Simulation summary

## tetragonal barium cobalt antimonide (BaCo2Sb2) (I4/mmm)
r2SCAN+rVV10 results
volume per atom: 22.5 Å³/atom

## orthorhombic ruthenium diboride
DFT-PBE results
magnetic moment: 0.00 Bohr magnetons per atom

## cubic intermetallic TiIrBe2 (Fm-3m)
DFT-PBE results
volume per atom: 11.4 Å³/atom

## monoclinic cesium bismuth selenide (CsBiSe2) (P2_1/c)
r2SCAN+rVV10 results
formation energy: -0.88 eV/atom

## L21 Co2NbAl
DFT-r2SCAN results
volume per atom: 13.1 Å³/atom

## ScIr3B (Pm-3m)
DFT-r2SCAN results
ρ: 15.05 g cm⁻³
cohesive energy: 7.02 eV/atom
electronic DOS g(E_F): 0.42 per eV per atom

## Cu3CrI4Br2 (P1)
r2SCAN+rVV10 results
calculated band gap E_g: 0.16 eV

## tetragonal calcium hydride iodide (CaHI) (P4/nmm)
DFT-HSE06 results
calculated lowest direct bandgap: 4.50 eV